Calculated properties

1. NaH in Fm3̄m, No. 225, (110) face, 3.4 Å film: revPBE+D3 (remark: doubtful: it includes the strain energy of another functional's geometry) surface energy γ 0.70 J/m²
2. In2AlP2As in Cm, (010) surface, 10.3 Å film: PBE+D3 (remark: doubtful: it includes the strain energy of another functional's geometry) surface energy γ 0.82 J/m²
3. CuAgO₂ in C2/m, No. 12, (010) face, 8.5 Å film: DFT-PBE surface energy γ 1.17 J/m²
4. Ti₂CN in P3̄m1, No. 164, (112̄0) face, 9.0 Å film: revPBE (remark: doubtful: it includes the strain energy of another functional's geometry) surface energy γ 2.80 J/m²
5. HfPbO₃ in Pnma, No. 62, (001) face, 5.8 Å film: MACE-MPA-0 (machine-learned potential) (remark: doubtful) surface energy γ 0.63 J/m²
6. Al₄CuPt in I422, No. 97, (100) face, 12.2 Å film: EAM (force field) surface energy γ 1.25 J/m²
7. CrF₂ in P2₁/c, No. 14, (010) face, 11.6 Å film: PBE+U surface energy γ 0.86 J/m²
8. Al₂Ru in I4/mmm, No. 139, (100) face, 12.5 Å film: DFT-r2SCAN surface energy γ 2.71 J/m²